DFT results

crystal & space group & system & functional & remark & result \\
\hline
Hf1 S1 Se1 & - & nanosheet, two layers, parallel, Se over Hf & r²SCAN+D3(BJ) & doubtful & ionization energy 5.99 eV \\
rhombohedral Ni4 Ti1 & R-3m & - & SevenNet-0 (machine-learned potential) & - & mean atomic volume 11.7 Å^3/atom \\
ZrPdPtSi2 & I-4m2 & - & BEEF-vdW & - & mean atomic volume 16.2 Å^3/atom \\
Mg2Zn4S4TeSe & Cm & - & MACE-MPA-0 (machine-learned potential) & - & K0 53 GPa \\